Calculated properties

BEEF-vdW run on CaZnO2 (space group No. 152) finished: hole conductivity effective mass (directional harmonic mean) = 3.445 mₑ, Hill shear modulus = 23.40 GPa, polycrystalline Young's modulus (Hill) = 65.00 GPa, C11 = 141.5 GPa, C12 = 106.1 GPa
DFT-PBEsol run on BaSr7Ge16 (space group Pm) (remark: doubtful: the gap is so narrow that the bands may be inverted) finished: hole conductivity effective mass (directional harmonic mean) = 0.246 mₑ
DFT-PBEsol run on Na2ThAu2Te4 (space group No. 12) (remark: doubtful) finished: hole conductivity effective mass (directional harmonic mean) = 0.272 mₑ
DFT-PBEsol run on Ca2SeF2 (space group No. 139) finished: hole conductivity effective mass (directional harmonic mean) = 0.682 mₑ, Hill shear modulus = 28.64 GPa, polycrystalline Young's modulus (Hill) = 74.91 GPa, C11 = 140.8 GPa, C12 = 24.79 GPa
DFT-PBEsol run on Mg2CdZnO4 (space group No. 115) (remark: doubtful) finished: hole conductivity effective mass (directional harmonic mean) = 0.708 mₑ
DFT-PBEsol run on SrHOI (space group No. 186) finished: hole conductivity effective mass (directional harmonic mean) = 0.797 mₑ, Hill shear modulus = 13.51 GPa, polycrystalline Young's modulus (Hill) = 35.78 GPa, C11 = 60.74 GPa, C12 = 27.36 GPa
DFT-PBEsol run on CsRb2Au3Bi2 (space group No. 166) finished: hole conductivity effective mass (directional harmonic mean) = 0.356 mₑ, Hill shear modulus = 9.02 GPa, polycrystalline Young's modulus (Hill) = 23.30 GPa, C11 = 28.05 GPa, C12 = 11.66 GPa
DFT-r2SCAN run on InAl3BP5 (space group No. 160) finished: hole conductivity effective mass (directional harmonic mean) = 0.362 mₑ